| Crystal | Space group | System | Method | Remark | Electron effective mass [m_e] |
|---|---|---|---|---|---|
| C10H4Cl2N2S | P-1 | at 6 GPa | r²SCAN+D3(BJ) | doubtful | 1.22 |
| Se | #4 | - | HSEsol | - | 1.13 |
| rubidium scandium thallium selenide (RbSc$_2$TlSe$_4$) | #187 | - | DFT-PBEsol | - | 0.75 |
| SnZrSe$_2$S$_2$ | #81 | biaxial ε$_∥$ = +0.8%, (110) plane | DFT-PBEsol | - | 0.66 |
| rubidium scandium gallium fluoride (RbScGaF$_7$) | #74 | - | DFT-PBEsol | - | 0.72 |
| SnGe2Si3N8 | Cc | - | GAM | - | 0.37 |
| C$_{14}$H$_{12}$O$_8$S$_4$ | #2 | under uniaxial strain of +1% in the [001] direction, other dimensions fixed | r²SCAN+D4 | - | 3.19 |
| Zn2Al3GaTe8 | C2 | - | DFT-PBEsol | - | 0.31 |
| LuOBiS$_2$ | #129 | - | r²SCAN+D3(BJ) | - | 0.17 |
| Mg2HfZrN4 | P2/m | +1% biaxial strain in the (001) plane | DFT-HSE06 | doubtful | 0.36 |
| AuS$_2$Cl | #20 | - | r²SCAN+D3(BJ) | - | 0.84 |
| Mo$_2$S$_2$SeTe | #156 | biaxial ε$_∥$ = -1%, (0001) plane | r²SCAN+rVV10 | - | 0.57 |
| Al$_6$N$_5$As | #146 | biaxial ε$_∥$ = +1%, (0001) plane | DFT-PBEsol | - | 0.23 |
| Na$_2$CN$_2$ | #12 | - | GLLB-SC | - | 0.67 |
| ilmenite-type MgGeO3 | R-3 | -1.5% uniaxial strain along [1-100], other dimensions held | AM05 | - | 0.34 |
| C2H6Cl5SeTa | Cmc21 | +2.25% shear strain between [001] and [100] | rVV10 | doubtful: the cell may not be fully relaxed | 4.47 |